Computed values

## wurtzite GaN (space group P6$_3$mc), molybdenum interstitial, charge +1, spin 1/2, about C3v symmetry, nucleus: Mo with 6 N at 2.25 to 2.36 Å and 6 Ga at 2.30 to 2.69 Å, part of the defect and with the most spin
hybrid DFT (HSE06) results
remark: not checked against measurements
⁹⁵Mo nuclear quadrupole coupling constant: -4.17 MHz
quadrupole asymmetry parameter: 0.00

## zinc blende SiC, molybdenum-for-silicon substitution, 3C polytype, charge +1, spin 1/2, about D2d symmetry, nucleus: Mo with 4 C at 1.98 Å, part of the defect and with the most spin
hybrid DFT (HSE06) results
remark: not checked against measurements
⁹⁵Mo nuclear quadrupole coupling constant: -5.47 MHz
quadrupole asymmetry parameter: 0.00